Computed values

We ran DFT-r2SCAN on ZnHgPbTe3 (I4mm, #107) (at a pressure of 3 GPa) and found that its calculated band gap is 0.00 eV.
We ran DFT-r2SCAN on AuSi2 (Pbca) and found that its energy of formation is 0.12 eV per atom.